Calculations on an O atom (bonded to 3 In at 2.07 to 2.11 Å) in low-density amorphous structure of InGaZnO$_4$ at 4.75 grams per cubic centimetre (quenched, defect-free, sample ID 2) with DFT (r2SCAN) (remark: such values missed their lab check; a learned potential made the glass) yield a ¹⁷O quadrupole coupling C_Q (eQV_zz/h) of 4.87 MHz and a quadrupole asymmetry parameter η of 0.36. With HSE06-D3(BJ) on r2SCAN+rVV10 geometries, we obtain for a lone NH$_3$ molecule on substrate-free graphene with a C6 ring vacancy whose 6 perimeter carbon sites are occupied by nitrogen (remark: r2SCAN+rVV10 missed its lab check on the few such cases measured; partly strain, at r2SCAN+rVV10's lattice constant) a potential energy at the permeation saddle point relative to infinite gas–sheet separation of 0.198 eV and a permeation barrier height E(TS) − E(physisorbed) of 0.56 eV.